Calculated properties

| Formula | Symmetry | System | Functional | Ziman resistivity ρ_e-ph at T = 77 K (r²SCAN plus SOC correction, if any) [μΩ·cm] |
|---|---|---|---|---|
| orthorhombic IrY3O | Cmcm, orthorhombic | - | the Boltzmann equation for a metal (r2SCAN, scaled by Ziman's formula, with PBEsol's spin-orbit correction) | 17.09 |
| hexagonal SnAl5Sr5 | P-6m2, hexagonal | - | the Boltzmann equation for a metal (r2SCAN, scaled by Ziman's formula, with PBEsol's spin-orbit correction) | 9.55 |
| orthorhombic GaPdLu | Pnma, orthorhombic | - | the Boltzmann equation for a metal (r2SCAN, scaled by Ziman's formula, with PBEsol's spin-orbit correction) | 7.08 |
| ZrTa3C4 | R-3m | spin-orbit: if heavy | the Boltzmann equation for a metal (r2SCAN, scaled by Ziman's formula, with PBEsol's spin-orbit correction) | 3.88 |